We ran PBE0-D3(BJ)//ωB97X-D3(BJ) on the gas-phase ion-pair formation e⁻ + CrO2H(NMe2) → CrO2(NMe2)⁺ + H⁻ + e⁻ (remark: not checked against measurements; the double hybrid and the other functionals disagree) and found that its thermochemical onset at 0 K is 10.35 eV.

We ran ωB97M-V//ωB97X-D3(BJ) on gaseous Fe(CO)3(NCMe) (name: (acetonitrile)tricarbonyliron) (remark: spin-contaminated) and found that its E<sub>anion</sub>(relaxed) − E<sub>anion</sub>(vertical attachment) for an anion that rearranges is -1.29 eV.

We ran HSE06 hybrid DFT on Mg incorporated on the Si sublattice (Mg<sub>Si</sub>) in 3C-SiC [F-43m] (3C polytype, charge +1, spin 3/2, about Td symmetry, nucleus: C with 4 Si at 1.88 to 1.89 Å, 2.92 Å from the atom with the most spin, mean of 12 alike) and found that its ¹³C hyperfine A-tensor eigenvalue closest to zero is 1.31 MHz, its A(¹³C) principal value (second largest in magnitude) is 1.37 MHz, its ¹³C hyperfine tensor eigenvalue with the largest absolute value is 7.21 MHz and its core spin-polarisation contribution to the ¹³C Fermi contact term is -2.10 MHz.

When a neutral 180° domain wall in monolayer NbOF<sub>2</sub> of the NbOI<sub>2</sub> type (started between two pairs of chains, two walls per 2 cells) is calculated with r2SCAN+rVV10 (remark: not checked against measurements; the wall may be at a saddle, and functionals differ widely), the domain wall formation energy (< 0 when stripe domains are lower in energy) is -1.75 meV/Å and the max. polar off-centering between DWs divided by the monodomain value is 1.13.

We ran rev-vdW-DF2 on r2SCAN+rVV10 geometries on the reaction Si-O + HCl → Si-Cl + H-O of one molecule with one Si-O bond in Hf<sub>2</sub>Si<sub>2</sub>O<sub>5</sub>N<sub>2</sub> with an amorphous structure (lowest found in a search over such bonds) (remark: barely checked against measurements; a learned potential made the glass; probably about 0.2 eV too low, to judge by coupled cluster on molecules; the search is unsure in glasses with a metal; the molecule may have easier ways to react; the attacked bond doesn't fully break; a higher saddle may lie on the way) and found that its barrier height ΔE‡ relative to the infinitely separated molecule and glass is 0.64 eV.

When NH<sub>3</sub> adsorbate on Ir(111) with a preadsorbed Me-amd density of 2.5 nm⁻² (1.61 nm² cell, Me-amd: N,N'-dimethylacetamidinate) is calculated with optB88-vdW//rev-vdW-DF2 (remark: the same calculation in rev-vdW-DF2 missed its lab check on clean surfaces), the adsorption energy, with more negative values meaning stronger binding is -0.83 eV.

We ran PBEsol on HSE06 geometries on the complex formed by Ca incorporated on the Y sublattice and Al incorporated on the Y sublattice (Ca<sub>Y</sub>–Al<sub>Y</sub>) in cubic Y<sub>2</sub>O<sub>3</sub> (charge 0, spin 1/2, on the Y site with 6 O at a mean 2.28 Å and the Y site with 6 O at a mean 2.28 Å, about C1 symmetry, nucleus: O with 1 Al at 1.88 Å and 3 Y at 2.40 to 2.59 Å, 2.72 Å from the atom with the most spin) (remark: a lower, rearranged state exists) and found that its isotropic ¹⁷O hyperfine constant A<sub>iso</sub> is -9.02 MHz, its A<sub>dip</sub>(¹⁷O) (A∥ = A<sub>iso</sub> + 2A_dip) is -23.9 MHz, its ¹⁷O C<sub>Q</sub> is -2.00 MHz and its site spin magnetisation (Voronoi-cell integration) is 0.159 electrons.

We ran r2SCAN-D4/SMD//B3LYP-D4 on the aqueous cleavage of the Ga-As bond of GaCl2(H2O)-AsH2 (a cluster model of GaAs) by OH⁻ (3 further explicit waters, etchant at 1 mol/L, hydrolysis) (remark: this method missed its lab check; includes the metal's uptake of water; the metal may hold too few waters) and found that its relative Gibbs free energy of TS1 (Ga-O bond making, Ga-As bond breaking, 25 °C, separated reactants = 0) is 39.6 kJ/mol and its ΔG(INT) vs. separated reactants, bond cleaved and no new non-water ligand on the metal, 25 °C is 13.8 kJ/mol.

We ran HSE06 hybrid DFT on Pt incorporated on the Ga sublattice (Pt<sub>Ga</sub>) in cubic GaP (in its lowest form at each charge) (remark: the spin is unsure; not checked against measurements) and found that its change in defect formation energy at -1.5% volumetric strain under hydrostatic deformation, charge state 0 is -12 meV, its change in defect formation energy at +1.5% volumetric strain under hydrostatic deformation, charge state 0 is 12 meV, its change in defect formation energy at -2% biaxial strain in the (001) plane, most favorable orientation, charge state 0 is -25 meV, its change in defect formation energy at +2% biaxial strain in the (001) plane, most favorable orientation, charge state 0 is 14 meV, its strain-induced shift in formation energy for the lowest-energy defect orientation, uniaxial stress along [110], -1% strain, q = 0 is -5 meV and its strain-induced shift in formation energy for the lowest-energy defect orientation, uniaxial stress along [110], +1% strain, q = 0 is 4 meV.

When a shorted capacitor of wurtzite Zn0.67Mg0.33O (0001) between Ti-ended TiB2(0001) electrodes (8 cation planes thick, ordered alloy with zigzag chains of the rarer cation, AlB2-type TiB2 strained to fit the film, single domain) is calculated with LDA on r2SCAN+rVV10 geometries (remark: the same calculation in HSE06 missed its lab check; the electrode is strained by up to 7.3%; an interface reacted; carriers spilled into the film in r2SCAN+rVV10, so barriers and fields reflect a pinned band edge, not the interface), the Schottky barrier for electrons Φ<sub>Bn</sub> (P away from the contact) is -1.20 eV, the electron barrier Φ<sub>e</sub> at the interface with positive bound polarization charge is 0.14 eV, the hole barrier Φ<sub>h</sub> at the interface with negative bound polarization charge is 2.83 eV and the hole Schottky barrier height with polarization pointing toward the interface is 1.49 eV.

We ran finite-field PBEsol on those unreacted Ge-H bonds that were held in place (9 per cell) around the step AsH3(g) → AsH2* + H* (at two bonded surface atoms (bare Ge and bare Ge)) on Ge(110) with adsorbed H covering the rest of the surface (1.4 nm² cell) (remark: not checked against measurements; each bond is taken as a local mode) and found that its summed IR stretch intensity (before the step, E ⊥ surface) is 133 km/mol.

When an O atom (bonded to 1 Ga and 2 Zn; 3.66 Å from the defect) at an O vacancy holding one H (charge -1; as H on metal; the missing O was bonded to 1 Ga and 3 Zn; nearest metals Zn at 1.5 Å, Ga at 1.7 Å, Zn at 2.0 Å, Zn at 2.3 Å and Ga at 3.4 Å) in amorphous In-Ga-Zn-O (In:Ga:Zn = 1:3:6) is calculated with r2SCAN meta-GGA (remark: such values missed their lab check; a learned potential made the glass; metals trap two of the electrons, and in HSE06 such forms are almost never as stable as charge +1), the nuclear quadrupole coupling constant C_Q of ¹⁷O is 4.38 MHz and the asymmetry parameter η of the electric field gradient tensor is 0.76.

When the reaction Ru(Me-amd)2(CO)2* → Ru(Me-amd)(CO)2* + Me-amd* on Al-terminated RuAl(100) precovered with 1.9 CH3CH(CH2)CH3 per nm² (1.61 nm² cell, Me-amd: N,N'-dimethylacetamidinate) is calculated with optB88-vdW//rev-vdW-DF2 (remark: the same calculation in rev-vdW-DF2 missed its lab check on clean surfaces' barriers; the barrier may be far too high, as the path may not begin at the reactant's lowest pose; DFT didn't follow the whole path), the forward activation barrier from the adsorbed reactant is 0.91 eV and the transition-state energy relative to the gas-phase reactant is -2.01 eV.

When Ca migration by the vacancy mechanism in RuTi [Pm-3m] (starting from Ca on Ru's site and a vacancy of Ru, whose lowest pair has Ca moved to Ti's site, rich limits set by the pure elements or spontaneous vacancies, ignoring other compounds) is calculated with optB86b-vdW on r2SCAN geometries (remark: the same calculation in r2SCAN missed its lab check; a structure wasn't relaxed in its final electronic state; may not be converged with the cell's size; an upper bound; diffusion in real samples may be far faster), the Ru-rich activation energy for diffusion via equilibrium vacancies is 6.40 eV and the Ti-rich activation energy for diffusion via equilibrium vacancies is 4.87 eV.

When the reaction Hf-O + CH3OH → Hf-OCH3 + H-O of one molecule with one Hf-O bond in HfSiO<sub>4</sub> with an amorphous structure (at one 2.11 Å bond picked as typical, with the attacked Hf bonded to 6 O, and the leaving O to 1 Si and 2 Hf at angles of 92° and 135° to the bond, at the transition state) is calculated with r2SCAN+rVV10 (remark: a learned potential made the glass; other bonds change too; the attacked bond doesn't fully break), the ν<sub>imag</sub> (rest of the glass frozen) is 491 cm-1, the d(Hf–O) between the attacked and leaving atoms is 2.45 Å, the Hf–O_mol distance at the attacked Hf is 2.23 Å, the O–H distance (O from the molecule, H the transferred atom) is 1.72 Å and the distance between the leaving O and the transferred H is 0.98 Å.

We ran r2SCAN+rVV10//rev-vdW-DF2 on SiH2I adsorbed on Si-terminated Mo3Si(110) precovered with 14.8 F per nm² (1.35 nm² cell) (remark: the same calculation in rev-vdW-DF2 missed its lab check on clean surfaces; the surface itself rearranges; the layer rearranges into a lower form than its reference; an adsorbed state may be short-lived; the layer has a lower arrangement that the search missed; may include a further rebuilding of the surface; the clean surface was searched harder than the layer) and found that its ΔΔE_ads vs. clean surface (positive = weaker binding) is 1.20 eV.